Calculated properties

Crystal & Space group & System & Functional & Remark & Result & observed \\
\hline
wurtzite MgSe & P63mc, #186 & - & RS-DDH & - & theoretical band gap 4.10 eV & MgSe (zinc blende, F-43m): band gap 4.05 eV (300 K) \\
LiNaHgF6 & P312, #149 & - & SevenNet-0 (machine-learned potential) & doubtful: it relaxed to a cell whose proportions differ from the given one's by over 8% & bulk modulus 33 GPa & - \\
NiC2N2SeS & Cm & -1.5% uniaxial strain along [010] & r2SCAN & - & largest spin moment on one atom 1.462 μB & - \\
Se & P3121, #152 & - & rev-vdW-DF2 & - & density 5.200 g/cm³ & density 4.792 g/cm³ (hexagonal-rhombohedral, 293 K) \\
Ag2CdSiSeTe3 & Cm, #8 & biaxial ε∥ = -3.6%, (100) plane & LDA & without LO-TO splitting & top optical phonon 396 cm-1 & - \\
ZrS2 & P63mc & -4.5% biaxial strain in the (0001) plane, other dimensions held & r2SCAN+D3(BJ) & - & energy relative to the unstrained cell 55.16 meV/atom; mean in-plane stress, positive in tension -9.258 GPa & - \\
I8Br3Cl & P1, #1 & - & PET-OMat-S+D3(BJ) (machine-learned potential) & - & energy of formation -0.50 eV/atom & - \\
Bi4SSe5 & C2/m, #12 & - & PET-MAD-S 1.6 (machine-learned potential) & - & volume 30.3 Å³/atom & - \\
Mg2STe & P3m1, #156 & - & PBEsol & - & bulk modulus 44 GPa & - \\
CdZn3S4 & P-4m2, #115 & at the lattice parameters of CdZn3Se4 & PBEsol & - & lowest optical phonon at the zone centre (negative if imaginary) 58.71 cm⁻¹ & - \\
Cd4Hg2STe5 & P3m1 & +1% biaxial strain in the (0001) plane & PBEsol & - & energy relative to the unstrained cell 1.492 meV/atom; mean in-plane stress, positive in tension 0.726 GPa & - \\
CoPdNi4 & P3m1, #156 & - & PBEsol+DMFT & - & largest lasting moment of a d shell in the paramagnet 1.274 μB; largest instantaneous moment of a d shell 1.778 μB; mass enhancement of the quasiparticles 2.653 & - \\